1. BeAl2SiO6 in #137: DFT-r2SCAN shear modulus of elasticity 150 GPa, Young's modulus 367 GPa
2. Li2Ag4Te3(0001) slab in #164: r2SCAN+D4 surface formation energy 0.24 J/m^2
3. ScZrB2N in #160, spin-orbit: if heavy: DFT-r2SCAN phonon-limited resistivity at 300 K along the most conductive direction (r2SCAN, with any spin-orbit correction) 16.05 μΩ·cm, r2SCAN electrical resistivity anisotropy ratio (max/min, including any SOC correction) 1.26, phonon contribution to the resistivity at 77 K from Ziman's formula with the r2SCAN functional and any spin-orbit coupling (SOC) correction 0.63 μΩ·cm, r2SCAN phonon-limited temperature coefficient of resistivity α at 300 K with any correction for spin-orbit coupling 0.538 % per K, Drude relaxation time at 300 K (r2SCAN, with any spin-orbit correction) 25.6 fs, unscreened plasma frequency (r2SCAN, spin-orbit corrected where applicable) 3.20 eV
4. Rb2Cu3Se3(131) slab in #63: r2SCAN+rVV10 (remark: perhaps lowered by a distortion) surface formation energy 0.24 J/m^2
5. zinc-blende SnGe: DFT-r2SCAN net magnetization 0.00 μB/atom
6. Li2BC11 in #25, spin-orbit: if heavy: DFT-r2SCAN logarithmic average phonon frequency ω_log 91.5 meV, r2SCAN λ⟨ω²⟩ with spin-orbit correction where applied 4602 meV²
7. Mo2N in P63/mmc: DFT-r2SCAN rms electron velocity at the Fermi level 3.81 10⁵ m/s
8. β-GeTe: DFT-HSE06 computed lowest direct bandgap 0.44 eV, computed fundamental gap including spin–orbit effects 0.30 eV, D_calc 6.30 g cm⁻³, signed distance to the hull of all other phases (positive above) 55 meV per atom [expt.: density 6.19 g/cm³ (β, cubic); GeTe (amorphous): optical gap 0.7 eV (amorphous)]
9. InGeTe2(100) slab in #14: r2SCAN+rVV10 surface formation energy 0.22 J/m^2
10. In2TeS4 in I4/m: r2SCAN+rVV10 D_calc 4.51 g cm⁻³, signed distance to the hull of all other phases (positive above) 48 meV per atom, cohesive energy 3.38 eV atom⁻¹
11. ZnSi2S(0001) slab in #160: r2SCAN+rVV10 surface formation energy 1.05 J/m^2
12. DyMg7 in Cmcm: DFT-r2SCAN D_calc 2.88 g cm⁻³, electronic DOS g(EF) 0.59 per eV per atom
13. CaCd(CN2)2 in #166, wavelength: 248, thickness: 2000, diameter: 50, bias: 3, gap: HSE06, bands: semilocal: HSE06, with r2SCAN's spin-orbit correction computed bandgap of the photodiode absorber 4.14 eV
14. Rb3TlNd4Te8 in R-3m, temperature: 300, mass of: Tl, mass: 114.8: Boltzmann equation in r2SCAN+rVV10, with Tl's mass set to 114.8 directionally averaged κL at 300 K from the r2SCAN phonon BTE with one element's mass altered 1.13 W/m·K, lattice thermal conductivity along the most conductive direction at 300 K (BTE, r2SCAN, atomic mass of one element changed) 1.20 W/m·K, lattice thermal conductivity along the least conductive direction at 300 K (BTE, r2SCAN, one element's atomic mass modified) 0.98 W/m·K, lattice thermal conductivity anisotropy κ_max/κ_min at 300 K with one element's mass changed (BTE, r2SCAN) 1.22, mean phonon thermal conductivity of the isotopically pure crystal at 300 K from the Boltzmann transport equation in r2SCAN, with the mass of one element altered 1.14 W/m·K, mean relative phonon linewidth at 300 K (BTE, r2SCAN, one element's mass changed) 2.93 %
15. CeTiN2 in Pnma: DFT-r2SCAN (remark: the magnetic order is undecided) site magnetic moment (max.) 0.13 μ_B, volume magnetization μ0M 0.04 T, modulus of the electron spin polarization P(EF) 21 %, magnetic energy difference ΔE = E_other − EFM (lowest-energy other order) 0.8 meV per magnetic atom
16. BiNb3SbTe5 in #42, temperature: 300: Boltzmann equation in PET-MAD, on a structure that the potential relaxed and DFT didn't average κL at 300 K (MLIP, BTE) 6.60 W/m·K, lattice thermal conductivity along the most conductive direction at 300 K from the Boltzmann transport equation with a machine-learned potential 6.88 W/m·K, lattice thermal conductivity along the least conductive direction at 300 K (BTE, machine-learned potential) 6.25 W/m·K, max-to-min anisotropy ratio of the phonon thermal conductivity at 300 K from BTE calculations with a machine-learned force field 1.10, isotropic average of κl at 300 K in the absence of isotopic disorder (MLFF-based Boltzmann transport calculation) 6.68 W/m·K, average phonon broadening relative to mode frequency at 300 K from the BTE with a machine-learning force field 0.57 %
17. YNiZnSi2 in I-4m2: DFT-PBEsol formation energy -0.72 eV atom⁻¹
18. Ca2PtInGaAs3 in #187: r2SCAN+rVV10 net magnetization 0.00 μB/atom
19. BiTeSe3(31-1) slab in #11: r2SCAN+rVV10 (remark: perhaps lowered by a distortion) surface formation energy 0.22 J/m^2
20. Ru4AlSi3 in #229: DFT-r2SCAN shear modulus of elasticity 128 GPa, Young's modulus 332 GPa
21. Rb4LiSn8TeBr3Cl16 in #1: HSEsol computed bandgap 3.10 eV
22. RbMoBr4 in #14: DFT-r2SCAN bulk modulus 11 GPa
23. Ba2AgBiTi4O12 in #38: DFT-r2SCAN formation energy -2.86 eV atom⁻¹
24. ScAlSi in #63, spin-orbit: if heavy: DFT-r2SCAN r2SCAN resistivity of a square wire of width 8 nm at 300 K, including any spin-orbit correction 25.0 μΩ·cm